DFT results

Boltzmann equation in r2SCAN run on La₂C₂Te (C2/c) (remark: without scattering by electrons; metallic, and in good metals electrons carry most of the heat; the lattice part leaves out scattering by electrons, so may be too high) finished: ratio of κL in the most conductive direction to that in the least conductive at 300 K (Boltzmann transport, r²SCAN) = 1.82, minimum principal component of κph(300 K) from the BTE at the r²SCAN level = 2.50 W/(m K), average κL at 300 K (BTE, r2SCAN) = 3.29 W/(m K), isotropically averaged lattice contribution to the thermal conductivity for a crystallite size of 20 nm at 300 K (DFT, r2SCAN) = 1.79 W/(m K)
Boltzmann equation in r2SCAN+rVV10 run on chalcopyrite cadmium tin phosphide finished: ratio of κL in the most conductive direction to that in the least conductive at 300 K (Boltzmann transport, r²SCAN) = 1.02, minimum principal component of κph(300 K) from the BTE at the r²SCAN level = 16.57 W/(m K), mean fractional phonon linewidth ⟨Γ/ω⟩ at T = 300 K from vdW-corrected r²SCAN = 0.5 %, average κL at 300 K (BTE, r2SCAN) = 16.69 W/(m K); vs measured: thermal conductivity 14 W/(m K) (chalcopyrite, 300 K)
Boltzmann equation in r2SCAN+rVV10 run on Mg3Se2S (Cc) finished: ratio of κL in the most conductive direction to that in the least conductive at 300 K (Boltzmann transport, r²SCAN) = 1.21, lattice thermal conductivity along the least conductive direction at 300 K (dispersion-corrected r2SCAN) = 11 W/(m K), average phonon linewidth-to-frequency ratio at 300 K from the Boltzmann transport equation with r2SCAN = 0.78 %, average κL at 300 K (BTE, r2SCAN) = 12.24 W/(m K)
Boltzmann equation in r2SCAN run on PdSnF₆ (R-3) (remark: without scattering by spins) finished: ratio of κL in the most conductive direction to that in the least conductive at 300 K (Boltzmann transport, r²SCAN) = 1.41, minimum principal component of κph(300 K) from the BTE at the r²SCAN level = 4.77 W/(m K), orientationally averaged κ_lat at 300 K from r2SCAN = 5.42 W/(m K)
Boltzmann equation in r2SCAN run on fergusonite gadolinium tantalate (C2/c) (remark: without scattering by spins) finished: ratio of κL in the most conductive direction to that in the least conductive at 300 K (Boltzmann transport, r²SCAN) = 1.46, minimum principal component of κph(300 K) from the BTE at the r²SCAN level = 4.34 W/(m K), orientationally averaged κ_lat at 300 K from r2SCAN = 5.48 W/(m K)
Boltzmann equation in r2SCAN run on LiVF₄ (P2₁/c) (remark: without scattering by spins) finished: ratio of κL in the most conductive direction to that in the least conductive at 300 K (Boltzmann transport, r²SCAN) = 2.05, minimum principal component of κph(300 K) from the BTE at the r²SCAN level = 2.62 W/(m K), orientationally averaged κ_lat at 300 K from r2SCAN = 4.05 W/(m K)
Boltzmann equation in r2SCAN run on Y₆RuO₁₂ (R-3) (remark: without scattering by electrons or spins) finished: ratio of κL in the most conductive direction to that in the least conductive at 300 K (Boltzmann transport, r²SCAN) = 1.25, minimum principal component of κph(300 K) from the BTE at the r²SCAN level = 3.01 W/(m K), orientationally averaged κ_lat at 300 K from r2SCAN = 3.25 W/(m K)
Boltzmann equation in r2SCAN run on Zr3Al3N (Fd-3m) (remark: without scattering by electrons; metallic, and in good metals electrons carry most of the heat; the lattice part leaves out scattering by electrons, so may be too high) finished: ratio of κL in the most conductive direction to that in the least conductive at 300 K (Boltzmann transport, r²SCAN) = 1.00, minimum principal component of κph(300 K) from the BTE at the r²SCAN level = 9.55 W/(m K), average κL at 300 K (BTE, r2SCAN) = 9.55 W/(m K)
Boltzmann equation in r2SCAN run on Pb₃Cu₆ZnFe₂S₁₂ (I-4) (remark: without scattering by electrons or spins; metallic, and in good metals electrons carry most of the heat; the lattice part leaves out scattering by electrons, so may be too high) finished: ratio of κL in the most conductive direction to that in the least conductive at 300 K (Boltzmann transport, r²SCAN) = 1.52, minimum principal component of κph(300 K) from the BTE at the r²SCAN level = 1.82 W/(m K), orientationally averaged κ_lat at 300 K from r2SCAN = 2.45 W/(m K)
Boltzmann equation in r2SCAN run on MnTa2O6 (P42/mnm) (remark: without scattering by spins) finished: ratio of κL in the most conductive direction to that in the least conductive at 300 K (Boltzmann transport, r²SCAN) = 1.16, minimum principal component of κph(300 K) from the BTE at the r²SCAN level = 5.87 W/(m K), orientationally averaged κ_lat at 300 K from r2SCAN = 6.5 W/(m K)
Boltzmann equation in r2SCAN+rVV10 run on AgGaSnS₄ (I-4) finished: ratio of κL in the most conductive direction to that in the least conductive at 300 K (Boltzmann transport, r²SCAN) = 1.03, minimum principal component of κph(300 K) from the BTE at the r²SCAN level = 2.56 W/(m K), mean fractional phonon linewidth ⟨Γ/ω⟩ at T = 300 K from vdW-corrected r²SCAN = 1.5 %, average κL at 300 K (BTE, r2SCAN) = 2.58 W/(m K)
Boltzmann equation in r2SCAN+rVV10 run on AgCuZnSnTe₄ (I-4) (remark: without scattering by electrons) finished: ratio of κL in the most conductive direction to that in the least conductive at 300 K (Boltzmann transport, r²SCAN) = 1.20, minimum principal component of κph(300 K) from the BTE at the r²SCAN level = 2.94 W/(m K), average κL at 300 K (BTE, r2SCAN) = 3.33 W/(m K)
Boltzmann equation in r2SCAN run on SrIn₂As₂ (P6₃/mmc) (remark: without scattering by electrons) finished: ratio of κL in the most conductive direction to that in the least conductive at 300 K (Boltzmann transport, r²SCAN) = 1.37, minimum principal component of κph(300 K) from the BTE at the r²SCAN level = 4.06 W/(m K), orientationally averaged κ_lat at 300 K from r2SCAN = 5 W/(m K)
Boltzmann equation in r2SCAN+rVV10 run on Mg₂CdS₃ (Cc) finished: ratio of κL in the most conductive direction to that in the least conductive at 300 K (Boltzmann transport, r²SCAN) = 1.24, minimum principal component of κph(300 K) from the BTE at the r²SCAN level = 6.67 W/(m K), average phonon linewidth-to-frequency ratio at 300 K from the Boltzmann transport equation with r2SCAN = 1.20 %, average κ_lat (r2SCAN+vdW, 300 K) = 7.46 W/(m K)
Boltzmann equation in r2SCAN run on Sr2CaO3 (Fddd) finished: ratio of κL in the most conductive direction to that in the least conductive at 300 K (Boltzmann transport, r²SCAN) = 1.17, minimum principal component of κph(300 K) from the BTE at the r²SCAN level = 5.69 W/(m K), mean relative phonon linewidth at 300 K (r2SCAN) = 2.8 %, average κL at 300 K (BTE, r2SCAN) = 6.22 W/(m K)
Boltzmann equation in r2SCAN run on Mn₂ScO₆ (P-31m) (remark: without scattering by electrons or spins; metallic, and in good metals electrons carry most of the heat; the lattice part leaves out scattering by electrons, so may be too high) finished: ratio of κL in the most conductive direction to that in the least conductive at 300 K (Boltzmann transport, r²SCAN) = 1.63, minimum principal component of κph(300 K) from the BTE at the r²SCAN level = 7.05 W/(m K), orientationally averaged κ_lat at 300 K from r2SCAN = 10.0 W/(m K)
Boltzmann equation in r2SCAN run on MgZn4O5 (P3m1) finished: ratio of κL in the most conductive direction to that in the least conductive at 300 K (Boltzmann transport, r²SCAN) = 1.88, minimum principal component of κph(300 K) from the BTE at the r²SCAN level = 19.00 W/(m K), mean relative phonon linewidth at 300 K (r2SCAN) = 0.8 %, average κL at 300 K (BTE, r2SCAN) = 30.19 W/(m K)
Boltzmann equation in r2SCAN run on Al₆C₃N₂ (R-3m) (remark: without scattering by electrons) finished: ratio of κL in the most conductive direction to that in the least conductive at 300 K (Boltzmann transport, r²SCAN) = 1.64, minimum principal component of κph(300 K) from the BTE at the r²SCAN level = 27.32 W/(m K), average κL at 300 K (BTE, r2SCAN) = 38.94 W/(m K), isotropically averaged lattice contribution to the thermal conductivity for a crystallite size of 20 nm at 300 K (DFT, r2SCAN) = 12.1 W/(m K)
Boltzmann equation in r2SCAN+rVV10 run on AgGa₂AsSe₂ (I-4m2) finished: ratio of κL in the most conductive direction to that in the least conductive at 300 K (Boltzmann transport, r²SCAN) = 2.91, minimum principal component of κph(300 K) from the BTE at the r²SCAN level = 0.77 W/(m K), mean fractional phonon linewidth ⟨Γ/ω⟩ at T = 300 K from vdW-corrected r²SCAN = 3.9 %, average κL at 300 K (BTE, r2SCAN) = 1.75 W/(m K)
Boltzmann equation in r2SCAN run on Sc₃MoO₆ (R-3) (remark: without scattering by spins) finished: ratio of κL in the most conductive direction to that in the least conductive at 300 K (Boltzmann transport, r²SCAN) = 1.02, minimum principal component of κph(300 K) from the BTE at the r²SCAN level = 11.13 W/(m K), orientationally averaged κ_lat at 300 K from r2SCAN = 11.22 W/(m K)
Boltzmann equation in r2SCAN run on BaW₄O₁₂ (Im-3m) (remark: without scattering by electrons; metallic, and in good metals electrons carry most of the heat; the lattice part leaves out scattering by electrons, so may be too high) finished: ratio of κL in the most conductive direction to that in the least conductive at 300 K (Boltzmann transport, r²SCAN) = 1.00, lowest directional κL at 300 K (r2SCAN) = 18.34 W/(m K), average κL at 300 K (BTE, r2SCAN) = 18.34 W/(m K)
Boltzmann equation in r2SCAN+rVV10 run on Y3AuO (Cmcm) (remark: without scattering by electrons; metallic, and in good metals electrons carry most of the heat; the lattice part leaves out scattering by electrons, so may be too high) finished: ratio of κL in the most conductive direction to that in the least conductive at 300 K (Boltzmann transport, r²SCAN) = 1.55, minimum principal component of κph(300 K) from the BTE at the r²SCAN level = 2.18 W/(m K), average κ_lat (r2SCAN+vdW, 300 K) = 2.6 W/(m K)
Boltzmann equation in r2SCAN+rVV10 run on zinc-blende magnesium selenide (F-43m) finished: ratio of κL in the most conductive direction to that in the least conductive at 300 K (Boltzmann transport, r²SCAN) = 1.00, minimum principal component of κph(300 K) from the BTE at the r²SCAN level = 25.40 W/(m K), mean fractional phonon linewidth ⟨Γ/ω⟩ at T = 300 K from vdW-corrected r²SCAN = 0.7 %, average κL at 300 K (BTE, r2SCAN) = 25.40 W/(m K)
Boltzmann equation in r2SCAN run on Cu₃AlSe₄ (I-42m) (remark: without scattering by electrons; metallic, and in good metals electrons carry most of the heat; the lattice part leaves out scattering by electrons, so may be too high) finished: ratio of κL in the most conductive direction to that in the least conductive at 300 K (Boltzmann transport, r²SCAN) = 1.01, minimum principal component of κph(300 K) from the BTE at the r²SCAN level = 10.66 W/(m K), orientationally averaged κ_lat at 300 K from r2SCAN = 10.7 W/(m K)
Boltzmann equation in r2SCAN+rVV10 run on CsYCdSe₃ (Cmcm) finished: ratio of κL in the most conductive direction to that in the least conductive at 300 K (Boltzmann transport, r²SCAN) = 3.04, minimum principal component of κph(300 K) from the BTE at the r²SCAN level = 0.69 W/(m K), mean fractional phonon linewidth ⟨Γ/ω⟩ at T = 300 K from vdW-corrected r²SCAN = 2.0 %, average κL at 300 K (BTE, r2SCAN) = 1.41 W/(m K)
Boltzmann equation in r2SCAN run on Ti₄Al₂CO (P-3m1) (remark: without scattering by electrons; metallic, and in good metals electrons carry most of the heat; the lattice part leaves out scattering by electrons, so may be too high) finished: ratio of κL in the most conductive direction to that in the least conductive at 300 K (Boltzmann transport, r²SCAN) = 2.31, minimum principal component of κph(300 K) from the BTE at the r²SCAN level = 12.29 W/(m K), average κL at 300 K (BTE, r2SCAN) = 23.04 W/(m K), isotropically averaged lattice contribution to the thermal conductivity for a crystallite size of 20 nm at 300 K (DFT, r2SCAN) = 8.57 W/(m K)
Boltzmann equation in r2SCAN run on W₅N₆ (P6₃/mcm) (remark: without scattering by electrons; metallic, and in good metals electrons carry most of the heat; the lattice part leaves out scattering by electrons, so may be too high) finished: ratio of κL in the most conductive direction to that in the least conductive at 300 K (Boltzmann transport, r²SCAN) = 1.35, minimum principal component of κph(300 K) from the BTE at the r²SCAN level = 43.83 W/(m K), average κL at 300 K (BTE, r2SCAN) = 53.97 W/(m K), isotropically averaged lattice contribution to the thermal conductivity for a crystallite size of 20 nm at 300 K (DFT, r2SCAN) = 9.88 W/(m K)
Boltzmann equation in r2SCAN+rVV10 run on chalcopyrite MgSnAs₂ (I-42d) finished: ratio of κL in the most conductive direction to that in the least conductive at 300 K (Boltzmann transport, r²SCAN) = 1.04, minimum principal component of κph(300 K) from the BTE at the r²SCAN level = 12.88 W/(m K), mean fractional phonon linewidth ⟨Γ/ω⟩ at T = 300 K from vdW-corrected r²SCAN = 0.8 %, average κL at 300 K (BTE, r2SCAN) = 13.06 W/(m K)
Boltzmann equation in r2SCAN run on Cd₄ZnTe₅ (R3m) finished: ratio of κL in the most conductive direction to that in the least conductive at 300 K (Boltzmann transport, r²SCAN) = 1.04, minimum principal component of κph(300 K) from the BTE at the r²SCAN level = 3.85 W/(m K), mean relative phonon linewidth at 300 K (r2SCAN) = 2.3 %, average κL at 300 K (BTE, r2SCAN) = 3.96 W/(m K)
Boltzmann equation in r2SCAN run on GaAlO₃ (R32) finished: ratio of κL in the most conductive direction to that in the least conductive at 300 K (Boltzmann transport, r²SCAN) = 1.10, minimum principal component of κph(300 K) from the BTE at the r²SCAN level = 14.28 W/(m K), mean relative phonon linewidth at 300 K (r2SCAN) = 1.3 %, average κL at 300 K (BTE, r2SCAN) = 14.76 W/(m K)
Boltzmann equation in r2SCAN run on Zn₃SeS₂ (Cc) finished: ratio of κL in the most conductive direction to that in the least conductive at 300 K (Boltzmann transport, r²SCAN) = 1.16, minimum principal component of κph(300 K) from the BTE at the r²SCAN level = 16.58 W/(m K), average phonon linewidth-to-frequency ratio at 300 K from the Boltzmann transport equation with r2SCAN = 1.48 %, orientationally averaged κ_lat at 300 K from r2SCAN = 17.89 W/(m K)
Boltzmann equation in r2SCAN run on La3B2N3 (P2/m) (remark: without scattering by electrons; metallic, and in good metals electrons carry most of the heat; the lattice part leaves out scattering by electrons, so may be too high) finished: ratio of κL in the most conductive direction to that in the least conductive at 300 K (Boltzmann transport, r²SCAN) = 1.40, minimum principal component of κph(300 K) from the BTE at the r²SCAN level = 3.88 W/(m K), orientationally averaged κ_lat at 300 K from r2SCAN = 4.84 W/(m K)